Simulation summary

rev-vdW-DF2 predicts that the reaction AlH3(N(CH3)3)* → AlH3* + N(CH3)3* on Ru(0001) precovered with 2.5 acac per nm² (1.59 nm² cell, acac: acetylacetonate) (remark: this method missed its lab check on clean surfaces' barriers; the barrier may be too high, as the path starts above the reactants' lowest state; only an estimate, as no saddle converged; the clean surface's cell may differ in width) has a coverage-induced shift of the transition-state energy from its clean-surface value, both relative to the gas phase of 1.64 eV.